Simulation summary

Within revPBE, orthorhombic BaO₆PbSrTi (Pmm2, No. 25) (remark: doubtful: it includes the strain energy of another functional's geometry) is found to have an energy of mixing from Ba2TiPbO6 and Sr2TiPbO6 in the P4mm structure of 3.679 meV/atom.